Simulation summary

Al vacancy on Al-terminated L12 Al3Lu(110), most stable bulk-truncated termination by GGA-PBEsol (remark: the same calculation in r2SCAN missed its lab check on pure metals' adatoms; this ideal face wouldn't be stable in equilibrium) → energy barrier to migration parallel to [001] 0.66 eV, Q∥ (E_f + Em) for diffusion parallel to [001], stoichiometric crystal at 300 °C 1.05 eV, saddle-point energy for migration along [001] relative to the path's lowest metastable state 0.66 eV
nickel monosilicide (Pnma), vacancy-assisted Fe migration, substitutional on the Ni site, paired with a Ni vacancy, b < a < c setting by optB86b-vdW on r2SCAN geometries (remark: not checked against measurements; an upper bound; activation energies built on it missed their lab check) → migration barrier Em (∥ [010]) 2.65 eV, upper bound on the barrier to 3D long-range migration, Em 3.14 eV, energy of the highest solute–vacancy exchange transition state above the lowest-energy solute–vacancy pair 2.65 eV
adsorbed Rh atom on Rh/Si-terminated RhSi(101) (MnP structure), lowest-energy displacement pattern found for the top atoms in the termination's own unit cell by r²SCAN (remark: this method missed its lab check on pure metals' adatoms; uses lower magnetic states in which it wasn't relaxed) → energy barrier to migration parallel to [010] 1.27 eV, Q∥ (E_f + Em) for diffusion parallel to [010], stoichiometric crystal at 300 °C 2.45 eV, migration energy barrier transverse to [010] 1.44 eV, effective diffusion barrier across [010], formation energy plus migration barrier, stoichiometric crystal at 300 °C 2.63 eV
cobalt disilicide (Fm-3m), Cu interstitial migration by RPBE on r2SCAN geometries (remark: not checked against measurements; a lower, disordered structure isn't counted) → 3D migration barrier 2.64 eV, highest saddle-point energy along the Cu diffusion path relative to bulk Cu 3.37 eV, relative energy of the true interstitial configuration, referenced to the most stable configuration with the atom on a host site 0.20 eV, interstitial migration energy Em along a path that never takes a substitutional site 3.79 eV
titanium carbide (Fm-3m), vacancy-assisted Mn migration, replacing carbon, with a carbon-site vacancy as its partner by r²SCAN (remark: not checked against measurements; a lower path may be missing; activation energies built on it missed their lab check) → 3D migration barrier 1.85 eV, energy of the highest solute–vacancy exchange transition state above the lowest-energy solute–vacancy pair 1.11 eV
niobium (Im-3m), Cu interstitial migration by PBEsol on r2SCAN geometries (remark: not checked against measurements; activation energies built on it missed their lab check) → 3D migration barrier 0.04 eV
tantalum nitride (P-6m2), vacancy-assisted Ni migration, replacing tantalum, with a tantalum-site vacancy as its partner by RPBE on r2SCAN geometries (remark: not checked against measurements; a lower path may be missing; activation energies built on it missed their lab check) → barrier to migration parallel to the (001) plane 2.78 eV, upper bound on the barrier to 3D long-range migration, Em 3.72 eV, energy of the highest solute–vacancy exchange transition state above the lowest-energy solute–vacancy pair 1.39 eV
vacancy on the bcc Mo(110) surface, surface reconstruction not considered by RPBE (remark: the same calculation in r2SCAN missed its lab check on pure metals' adatoms) → energy barrier to migration parallel to [001] 1.25 eV, Q (E_form + E_mig, diffusion ∥ [001]) 2.60 eV, migration energy barrier transverse to [001] 1.25 eV, defect formation energy plus migration barrier across [001] 2.60 eV
zinc-blende boron arsenide, O interstitial migration, path: the lowest for long-range travel, charge 0 by HSE (remark: not checked against measurements) → diffusion energy barrier 2.44 eV, pressure derivative of the migration barrier, dE_m/dP -2.1 Å^3, minimum ∂Em/∂ε_biax over orientations, (001) plane, tensile strain positive -83 meV/%, strain derivative of the migration barrier for biaxial strain in the (001) plane (tensile positive), maximum over orientations 255 meV/%, smallest signed change in migration barrier per unit tensile strain over all orientations, uniaxial stress along [110] -41 meV/%, highest change in migration barrier per unit tensile strain over all orientations, uniaxial stress along [110] 214 meV/%
tantalum (P4₂/mnm), Si interstitial migration by optB86b-vdW on r2SCAN geometries (remark: not checked against measurements; activation energies built on it missed their lab check) → 3D migration barrier 1.18 eV
MoN (Pnma), W migration by the interstitial mechanism, axes b < c < a by RPBE on r2SCAN geometries (remark: not checked against measurements; the perfect host can distort, which makes this less sure) → migration barrier Em (∥ [010]) 2.38 eV, 3D migration barrier 2.44 eV, highest saddle-point energy along the W diffusion path relative to bulk W 10.59 eV, relative energy of the true interstitial configuration, referenced to the most stable configuration with the atom on a host site 0.28 eV, interstitial migration energy Em along a path that never takes a substitutional site 2.46 eV
wurtzite gallium nitride (P6₃mc), P–vacancy pair moving on the N sublattice, path: the lowest for long-range travel, charge +1 by r²SCAN (remark: a doubtful electronic state; not checked against measurements) → diffusion energy barrier 4.37 eV
tantalum carbide (Fm-3m), Co interstitial migration by RPBE on r2SCAN geometries (remark: not checked against measurements) → 3D migration barrier 2.38 eV, highest saddle-point energy along the Co diffusion path relative to bulk Co 6.95 eV
the Hf adatom on Al/Hf-terminated CrB-type HfAl(111), ideal cut, lowest-energy termination by GGA-PBEsol (remark: the same calculation in r2SCAN missed its lab check on pure metals' adatoms; its lowest form is Hf on Al's site plus Al adatom; a lower path may exist) → migration energy barrier transverse to [10-1] 1.68 eV, effective diffusion barrier across [10-1], formation energy plus migration barrier, stoichiometric crystal at 300 °C 2.81 eV, migration barrier across [10-1] relative to the lowest metastable state on the path 1.38 eV, ETS − E(unreconstructed defect) for migration across [10-1] 1.37 eV
diffusion of the Si vacancy along the coincidence interface of Pnma NiSi(010) with two sheets of graphene, graphene strained by 2.4% and 1% to fit a 4:21 surface-cell match at 12.6° rotation by RPBE+D4 (remark: the same calculation in r2SCAN missed its lab check; an idealized interface) → [100] migration barrier 1.44 eV, [00-1] migration barrier 1.44 eV
Ti2N (P42/mnm), Au migration by the vacancy mechanism, on Ti's site, paired with a vacancy of Ti by RPBE on r2SCAN geometries (remark: not checked against measurements; activation energies built on it missed their lab check) → migration barrier Em (∥ [001]) 2.19 eV, upper bound on the barrier to 3D long-range migration, Em 2.52 eV, energy of the highest solute–vacancy exchange transition state above the lowest-energy solute–vacancy pair 0.82 eV